{"compound": "the gas-phase reaction Hf(CH3O)(MeCp)2(CH3) + Si(NH2)4 → Hf(MeCp)2(CH3)(NH2) + Si(NH2)3(OCH3)", "system": "second reactant: a molecular model of an amino group; surface modeled: silicon nitride", "method": "PW6B95-D3(BJ)//ωB97X-D3(BJ)", "remark": "not checked against measurements", "enthalpy change of the reaction at 298 K [kJ/mol]": 19.3}
{"compound": "gas-phase reaction MoH2Cp2 + C6H5OH → MoH(OC6H5)Cp2 + H2", "system": "second reactant: a molecular model of a phenolic hydroxyl; surface modeled: an oxidised carbon mask, or a resist", "method": "r2SCAN-D4//ωB97X-D3(BJ)", "remark": "not checked against measurements", "enthalpy change of the reaction at 298 K [kJ/mol]": -6.5}